r2SCAN molecular dynamics gives one impact of a neutral 75 eV Ar atom on Si(100)-(2×1) surface with all dimers doubly occupied by Br (one per dimer atom) (incident along the normal, aimed at a point 0.1 Å from the highest atom, which is Br, on a line that passes 0.10 Å from Br 2.1 Å above the top and 0.70 Å from Si at the top, slab at 0 K, depths below the host's highest atom, negative above it) (remark: one trajectory, not a mean) a kinetic energy of the projectile (at 0.7 fs) of 75.01 eV, a kinetic energy of the projectile (at 4.1 fs) of 74.98 eV, a kinetic energy of the projectile (at 7.5 fs) of 74.33 eV, a kinetic energy of the projectile (at 11 fs) of 69.25 eV, a kinetic energy of the projectile (at 14.8 fs) of 36.84 eV and a kinetic energy of the projectile (at 16.6 fs) of 7.77 eV.